Compound  Space group  Case  Method  Remark  Result
H at an interstitial site in amorphous In-Al-Zn oxide (In:Al:Zn = 3:1:2 at. ratio)  -  154-atom supercell, sample 6  HSE06 + transition-state theory with r²SCAN prefactors  a learned potential made the glass; the activation energy is too high, to judge by measurements on In-Ga-Zn oxides  log10 of the defect's diffusivity in cm²/s (charge +1, at 100 °C) -15.5; log10 of the defect's diffusivity in cm²/s (charge +1, at 200 °C) -12.6; log10 of the defect's diffusivity in cm²/s (charge +1, at 300 °C) -10.7; log10 of the defect's diffusivity in cm²/s (charge +1, at 400 °C) -9.4
bare (111)-oriented rhodium surface  -  ordered monolayer of the sulfonic acid C6H6O3S (R-SO3H → RSO3* + ½ H2, R = phenyl)  optB88-vdW on rev-vdW-DF2 geometries  this kind of calculation missed its lab check  packing density with the lowest energy per molecule (out of 3.22, 4.02 and 4.6) 4.02 molecules/nm²
a free-standing (101) film of 6 cation layers cut from tetragonal (P42/nmc) HfO2  -  indexed on a 3.6 × 3.6 × 5.2 Å cell, with 2 H2O taken up on each face, doped with 2 N for O and 1 O vacancy per 45 Å² cell, dopants in the outermost cation layer at the face with the lower vacuum level before doping  r²SCAN+rVV10  not checked against measurements; the doped film is only metastable  solution energy (taking up NH3 and giving off H2O) 1.557 eV per N
free-standing (-111) slab of monoclinic (P21/c) ZrO2 with 6 cation layers  -  bare, doped with 2 N for O and 1 O vacancy per 44 Å² cell, dopants in the second cation layer  r²SCAN on r²SCAN+rVV10 geometries  not checked against measurements; includes a move of the O vacancy to the surface  solution energy (taking up NH3 and giving off H2O) 2.749 eV per N; change on doping in the vacuum-level step (face near the dopants minus far face) -0.46 eV
amorphous In-Ga-Zn-O (In:Ga:Zn = 2:3:1)  -  O atom (bonded to 2 In and 1 Ga at 1.85 to 2.21 Å), quenched sample no. 3, free of defects  r²SCAN with semicore states  such values missed their lab check; a learned potential made the glass  quadrupole coupling C_Q of ¹⁷O 4.73 MHz
wurtzite zinc(II) oxide  -  Ag_Zn-S_O complex, charge 0, spin 1/2, about C3v symmetry, nucleus: Ag with 3 O at 2.19 to 2.21 Å and 1 S at 2.32 Å, part of the defect and with the most spin  HSE06  transition-metal guests' couplings missed their lab check; the orbital term is left out, and may be large  principal ¹⁰⁷Ag hyperfine value (smallest in size) 30.7 MHz; principal ¹⁰⁷Ag hyperfine value (middle in size) 118 MHz; principal ¹⁰⁷Ag hyperfine value (largest in size) 118 MHz; core-polarization part of the isotropic ¹⁰⁷Ag hyperfine coupling 13.8 MHz
w-aluminum nitride  -  Li_Al-S_N complex, charge 0, spin 1/2, about Cs symmetry, nucleus: Al with 4 N at 1.89 to 1.90 Å, 2.82 Å from the atom with the most spin  r²SCAN on HSE06 geometries  -  quadrupole coupling eQVzz/h of ²⁷Al 1.64 MHz; net spin on the atom (in its Voronoi cell) -0.004 electrons
(CH3)3CNH2 adsorbed on Hf/N-terminated HfN(100)  -  -  detailed balance with unit sticking on rev-vdW-DF2  this method missed its lab check on binding energies  log10 of the desorption rate constant in s⁻¹ (200 °C) 4.2; log10 of the desorption rate constant in s⁻¹ (300 °C) 6.4; log10 of the desorption rate constant in s⁻¹ (400 °C) 7.9
aqueous cleavage of the Si-O bond of Si-OH at a corner of the cage Si4O6, whose other corners bear H (a cluster model of SiO2) by acid hydrolysis with H3O⁺  -  microsolvated by 3 extra waters, 1 mol/L etchant, associative route  ωB97M-V/SMD//B3LYP-D4  this method missed its lab check; the change with temperature is unreliable; probably too high, as the hydronium must stay beside the bond  Gibbs energy barrier at 80 °C (largest rise from the reactants or any minimum reached first) 85.8 kJ/mol; log10 of the Eyring rate per bond in s⁻¹ (80 °C, 1 mol/L of etchant) 0.2; Gibbs energy barrier at 160 °C (largest rise from the reactants or any minimum reached first) 102.4 kJ/mol; log10 of the Eyring rate per bond in s⁻¹ (160 °C, 1 mol/L of etchant) 0.6
amorphous GaZnO_x (Ga/Zn = 1/2)  -  Ga atom (bonded to 4 O; 3.79 Å from the defect) at an O vacancy (charge 0; the missing O was bonded to 3 Ga; nearest metals Ga at 1.4 Å, Ga at 1.7 Å, Ga at 2.4 Å, Zn at 3.4 Å and Zn at 3.7 Å)  r2SCAN  not checked against measurements; a learned potential made the glass; includes a lasting rearrangement of the glass; with the core hole its sign may differ  initial-state Ga 1s binding-energy shift (relative to its element's mean in the defect-free film) -0.06 eV; initial-state Ga 1s binding-energy shift (relative to the same atom without the defect) -0.03 eV
SiO2 layer on Si0.75Ge0.25(110) strained to match silicon in-plane  -  Si dangling bond (backed by three Si, a centre of the Pb family) near the interface, 0.9 Å into the Si0.75Ge0.25 from interface 1, total charge 0, reaction: Si-H → bare Si + H in a nearby bond  r²SCAN + transition-state theory with a kT/h prefactor  one path at one site in one model; the same calculation in HSE06 missed its lab check  log10 of the zero-point-corrected forward rate per second (at 125 °C) -18.5; log10 of the zero-point-corrected forward rate per second (at 400 °C) -5.4; log10 of the zero-point-corrected reverse rate per second (at 125 °C) 3.8; log10 of the zero-point-corrected reverse rate per second (at 400 °C) 7.7
titanium monosilicide  Pnma  vacancy-assisted Bi migration, substituting for Si, with an Si vacancy partner, cell setting b < c < a, rich conditions bounded by the elemental phases or by spontaneous vacancy formation, other compounds neglected  PBEsol on r²SCAN geometries  the same calculation in r2SCAN missed its lab check; an upper bound; diffusion in real samples may be far faster  activation energy of diffusion with equilibrium vacancies (Ti-rich) 3.83 eV; activation energy of diffusion with equilibrium vacancies (Si-rich) 5.54 eV
sapphire (aluminium oxide)  -  Ag_Al defect, charge -1, spin 1/2, about C1 symmetry, nucleus: O with 3 Al at 1.81 to 1.95 Å and 1 Ag at 2.02 Å, 2.02 Å from the atom with the most spin  r²SCAN on HSE06 geometries  in a test radical the isotropic part was over 25% off the all-electron value  isotropic ¹⁷O hyperfine coupling a -59.6 MHz; axial ¹⁷O hyperfine coupling b (A∥ = a + 2b) -27.4 MHz
Mo(110) with no preadsorbed species  -  band of the rock of CH3 bonded to C (the highest in wavenumber of 3 such; one mode per cell) at the reacting site after the step AlMe2(OiPr) → AlMe(OiPr)* + Me*, computational cell 1.1 nm² in area  PBEsol  not checked against measurements; the product may have lower forms  infrared intensity (per cell, field normal to the surface) 3.8 km/mol
the gas-phase dissociation SnCl3(hfac)⁻ → SnCl2(hfac) + Cl⁻  -  hfac: hexafluoroacetylacetonato  ωB97M-V//ωB97X-D3(BJ)  not checked against measurements  dissociation energy at 0 K 2.70 eV
gas-phase conversion of SiCl(CH3)3 to Si(CH3)3(SCH3) via protonolysis by CH3SH with release of HCl  -  -  transition-state theory with Eckart tunneling on PBE0-D3(BJ)//ωB97X-D3(BJ)  the same calculation in ωB97M-V missed its lab check on rates  log10 of the rate constant in cm³ molecule⁻¹ s⁻¹ (100 °C, high-pressure limit) -32.9; log10 of the rate constant in cm³ molecule⁻¹ s⁻¹ (200 °C, high-pressure limit) -29.1; log10 of the rate constant in cm³ molecule⁻¹ s⁻¹ (300 °C, high-pressure limit) -26.5; log10 of the rate constant in cm³ molecule⁻¹ s⁻¹ (400 °C, high-pressure limit) -24.7
Si-H oxidation in Si(SiH3)F2-H by H2O2 with HCl in water (Si cluster model)  -  multi-step oxidation pathway, 3 extra explicit waters, 1 mol L⁻¹ pre-associated etchant  r²SCAN-D4/SMD//B3LYP-D4  this method missed its lab check  Gibbs energy of the reactant complex relative to the separated reactants (25 °C) 23.0 kJ/mol; Gibbs energy of the intermediate relative to the separated reactants (adduct, 25 °C) 44.7 kJ/mol; Gibbs energy of the second transition state relative to the separated reactants (Si-O forms, H-O forms, Si-H breaks, O-O breaks and H transfer, 25 °C) 56.9 kJ/mol; Gibbs energy of the product complex relative to the separated reactants (25 °C) -452.3 kJ/mol
fluorinated monoclinic HfO2(-111), with 18.3 F per nm²  -  reaction Hf* + 4 F* + Hhfac(g) → Hf vacancy + HfF3(hfac)(g) + HF(g) at a top Hf atom (originally bonded to 6 F; already out on the surface, 6.3 Å from its lattice site), in a rebuilt form of the surface, 1.31 nm² cell  r²SCAN+rVV10  this method missed its lab check on which materials etch; the surface has many rebuilt forms, and lower ones may exist; the surface is metastable, as it has a lower form  overall reaction energy per atom removed 2.46 eV
O vacancy in the near-interface region of the SiO2/4H-SiC stack with polar interfaces, model 3  -  1.9 Å into the amorphous SiO2 from interface 1, the Si face, (0001), of 4H-SiC against SiO2, total charge 0, reaction: Si-Si + H2 → Si-H + H-Si  r²SCAN + harmonic transition-state theory  one path at one site in one model; the reactants have a lower arrangement; only H's modes are counted; no tunnelling; not checked against measurements  kinetic isotope effect on the forward rate, hydrogen over deuterium (at 125 °C) 1.8; kinetic isotope effect on the forward rate, hydrogen over deuterium (at 400 °C) 1.9
zinc-blende GaSb  F-43m  W on Ga's site, charge +1, 2 unpaired electrons, no free-carrier scattering, 1e20 defects/cm³  PBEsol (partly with r²SCAN force constants) + T-matrix and Boltzmann transport  the same calculation in r2SCAN missed its lab check on dopants that give free carriers; the defect's scattering is probably a little low; leaves out scattering by the defect's spin or reorientation; the host's gap nearly or wholly closes in this functional  lattice thermal conductivity at 300 K (free paths limited by boundaries to 20 nm) 3.07 W/(m K); lattice thermal conductivity at 300 K (free paths limited by boundaries to 100 nm) 5.60 W/(m K); lattice thermal conductivity at 300 K (free paths limited by boundaries to 1000 nm) 9.46 W/(m K)
Al(CH3)2 adsorbed on Al-terminated θ-CuAl2(001) precovered with 1.1 iPr-amd per nm²  -  1.83 nm² cell, iPr-amd: N,N'-diisopropylacetamidinate  RPBE//rev-vdW-DF2  the same calculation in rev-vdW-DF2 missed its lab check on clean surfaces; the clean surface's cell may differ in width  change in adsorption energy from the clean surface (positive if weaker) 0.21 eV
h-boron nitride  -  Al_B-B_N complex, at the measured lattice, charge +3, spin 1/2, about Cs symmetry, nucleus: Al with 3 N at 1.98 to 1.99 Å and 1 B at 2.13 Å, part of the defect, 2.13 Å from the atom with the most spin  PBEsol on HSE06 geometries  the isotropic part lacks core polarization  isotropic ²⁷Al hyperfine coupling a 205 MHz; axial ²⁷Al hyperfine coupling b (A∥ = a + 2b) 6.13 MHz
clean Ge(100)-p(2×2) with buckled dimers  -  C atom (bonded to 3 H and S) of intact adsorbed MeSH, adsorbed at an areal density of 0.78/nm²  HSE06 ΔSCF on r²SCAN+rVV10 geometries  its lab check passed, but had no case like this; less sure, as electrons probably drifted into a level that the hole pulls down  core-level C 1s binding energy (from the vacuum level of the adsorbate-free surface, calibrated to one measured line) 290.56 eV
reaction [Cr(C4H5O6)(H2O)4]²⁺ ⇌ [Cr(C4H4O6)(H2O)4]⁺ + H⁺ in aqueous solution  -  ligand, in any protonation state: L-tartrate  PBE0-D3(BJ)/SMD//B3LYP-D4 with no outer waters and a literature proton hydration energy  the same calculation in ωB97M-V/SMD missed its lab check; the method's mean absolute error on like measurements is 4.1 log units  pKa at 25 °C -7.0
amorphous In-Ga-Zn-O (In:Ga:Zn = 1:2:1)  -  hydroxyl's O at interstitial H (charge +1)  r²SCAN with a full core hole  such values missed their lab check; a learned potential made the glass; some sites include a lasting rearrangement of the glass  onset of the O K-edge absorption (where the cross-section reaches 0.25 Mb, with 1 eV broadening, calibrated to ZnO's measured peak, mean over 32 sites) 533.78 eV; onset of the O K-edge absorption (where the cross-section reaches 0.25 Mb, with 1 eV broadening, calibrated to ZnO's measured peak, lowest of 32 sites) 533.09 eV; onset of the O K-edge absorption (where the cross-section reaches 0.25 Mb, with 1 eV broadening, calibrated to ZnO's measured peak, highest of 32 sites) 534.35 eV; scatter (1σ) of the onset of the O K-edge absorption (over 32 sites) 0.37 eV; onset of the O K-edge absorption (where the cross-section reaches 0.25 Mb, with 1 eV broadening, calibrated to ZnO's measured peak, mean over the 8 sites where it's bonded to 2 Ga) 534.13 eV; onset of the O K-edge absorption (where the cross-section reaches 0.25 Mb, with 1 eV broadening, calibrated to ZnO's measured peak, mean over the 5 sites where it's bonded to 1 Ga and 1 Zn) 533.79 eV
zinc-blende InP  F-43m  As on In's site, charge +1, 1 unpaired electron, no free-carrier scattering, 1e20 defects/cm³  r²SCAN + T-matrix and Boltzmann transport  this method missed its lab check on dopants that give free carriers; the defect's scattering is probably a little low; leaves out scattering by the defect's spin or reorientation  lattice thermal conductivity at 300 K (with only the defect's force-constant change) 21.0 W/(m K)
N incorporated interstitially at a (101) twin boundary (TB) in MnP-type NiSi  -  number of solute atoms per unit GB area = 0.99 nm⁻²  RPBE  not checked against measurements; a lower structure may exist  segregation energy from the same sort of site in bulk NiSi (negative if bound) (most stable site) -1.48 eV
tantalum monocarbide  Fm-3m  vacancy-assisted Rh migration, replacing tantalum, with a tantalum-site vacancy as its partner  PBEsol on r²SCAN geometries  not checked against measurements; activation energies built on it missed their lab check  migration barrier (in all three dimensions) 4.86 eV; top of the highest hop in which the guest moves (above the lowest guest-vacancy pair) 2.32 eV
H/Si0.5Ge0.5(100)-(2×1) at a coverage of one H on each dimer atom  -  etch step (*Ge)2(*SiH)Ge• + XeF2(g) → (*Ge)2(*SiH)GeF + XeF(g) (the dangling bond taking F from XeF2), simulation box with 1.22 nm² in-plane area  rev-vdW-DF2//r²SCAN+rVV10  not checked against measurements; one random arrangement of the alloy  adsorption energy before reaction (negative if bound) -0.22 eV
beta-Si3N4 (0001) surface bearing 6.0 NH2 and 6.0 NH per nm²  -  etch step (*N)2(*NH)SiF + HF(g) + H2O(g) → (*N)(*NH)SiF2 + *NH + H2O(g) (HF breaking the Si-N back bond (to *N), with H2O as the proton's relay), periodic surface cell, 1.50 nm² in area  HSE06-D3(BJ)//r²SCAN+rVV10  r2SCAN+rVV10 missed its lab check on barriers; a barrierless path may exist; a higher saddle may lie on the way; the saddle covers only a later part of the step  activation barrier (from the adsorbed state) 1.40 eV; transition-state energy (relative to the separated reactants) 0.09 eV
amorphous InGaO_x (In/Ga = 3/1)  -  O atom (bonded to 2 In and 1 Ga; to 1 In and 2 Ga without the defect; 2.75 Å from the defect) at an O vacancy holding one H (charge -1; as H on metal; the missing O was bonded to 2 In and 2 Ga; nearest metals Ga at 1.8 Å, In at 2.3 Å, In at 2.6 Å, Ga at 3.4 Å and Ga at 3.5 Å)  HSE06 on r²SCAN geometries  such values missed their lab check; a learned potential made the glass; the structure isn't a minimum in HSE06; it may ionize in a larger cell; metals trap two of the electrons, and in HSE06 such forms are almost never as stable as charge +1; includes a lasting rearrangement of the glass  quadrupole coupling C_Q of ¹⁷O 5.83 MHz
tetragonal SrTiO3  I4/mcm  Au on Ti's site, net spin 1 μB at charge -2 and 0 μB at charge -3  r2SCAN  one charge is never the lowest (negative U); a lower electronic state was found; one vibration describes it poorly; depends on the cell's size; may include a distortion of the host itself; such values missed their lab check  Huang Rhys factor (charge -2, from the geometry of charge -3) 68; effective phonon energy (charge -2, along the -2/-3 configuration coordinate) 17 meV; Huang Rhys factor (charge -3, from the geometry of charge -2) 62; effective phonon energy (charge -3, along the -2/-3 configuration coordinate) 18 meV